Computed values

crystal	symmetry	theory	result
KSr2Nb3O9	P-3m1	r2SCAN meta-GGA	wavelength (dip in reflectance) 550 nm; reflectance (dip in reflectance) 0.0 %
RbLuP2S6	P-1	r2SCAN meta-GGA	energy above hull 0.0 meV/atom; cohesive energy 4.05 eV/atom; density 3.46 g/cm³
La3ScMg2	Cmmm	r2SCAN meta-GGA	mean Bader basin volume (La) 33.1 Å³; mean Bader basin volume (Sc) 32.0 Å³; mean Bader basin volume (Mg) 29.1 Å³
Sc6Sb5Se	C2/m	r2SCAN meta-GGA	formation energy -1.2 eV per atom
NaMn3(HPO4)2(PO4)	C2/c	r2SCAN+U	electron mass (along a) 0.48 m_e; electron mass (along b) 0.51 m_e; electron mass (normal to the ab plane) 0.52 m_e
Zr4CoPt	P4/mcc	r2SCAN meta-GGA	states at Fermi level with spin-orbit coupling 1.02 per eV per atom; cohesive energy with spin-orbit coupling 5.85 eV/atom
Rb2Nd(NO3)5·4H2O	Cc	r2SCAN meta-GGA	electrons per atom (filled shells, H 1s) 0.4; band centre from the valence band top (filled shells, H 1s) -6.42 eV; electrons per atom (filled shells, O 2p) 4.6; band centre from the valence band top (filled shells, O 2p) -2.99 eV
C8H13NO6	P21	r2SCAN+rVV10	formation energy -0.4 eV per atom
Zr3Co4Ga2	C2/m	r2SCAN meta-GGA	bulk modulus 125 GPa
PtO(PO4)	C2/c	r2SCAN meta-GGA	plasma frequency 1.54 eV; rms Fermi velocity 2.27 ×10⁵ m/s; resistivity times mean free path 55.5 ×10⁻¹⁶ Ω m²; lowest plasma frequency 0.60 eV; highest plasma frequency 2.51 eV; resistivity times mean free path along best axis 23.2 ×10⁻¹⁶ Ω m²
Y4CSe3	I4/mmm	r2SCAN meta-GGA	interband ε2 (3 eV) 4.5; interband ε2 (5 eV) 7.6
LaAu3Si2	C2/m	r2SCAN meta-GGA	formation energy -0.6 eV per atom
Rb3AlF6	C2/m	r2SCAN shifted to the HSE06 gap	onset of direct absorption at 1 per μm 9.03 eV; calculated onset above band gap 0.51 eV; onset of direct absorption at 10 per μm 9.70 eV; direct absorption at 589 nm 0.00 per μm; efficiency of an ideal solar cell 0.5 μm thick by direct absorption 0.0 %
LaAgAu2Al2	P-3m1	r2SCAN meta-GGA	calculated band gap with spin-orbit coupling 0.00 eV
Y3FeCo8	R-3m	r2SCAN meta-GGA	log moment slope with log volume 0.87; hydrostatic bulk modulus 123 GPa
CaCd4	Immm	r2SCAN meta-GGA	mean Bader charge (Ca) 1.36 e; mean Bader charge (Cd) -0.34 e